Computed values

Calculations on near-interfacial V_O defect with one H atom added, a-HfO2 on a-Al2O3 (z = 0.9 Å into amorphous Al2O3, with z = 0 at interface 1) with hybrid DFT (HSE06) (remark: one site in one model; the passivant doesn't stay bonded at the defect; its depth differs with its charge; this method missed its lab check) yield an isotropic part of the 177Hf hyperfine tensor at the atom with the largest spin, charge state +2 of 499.9 MHz.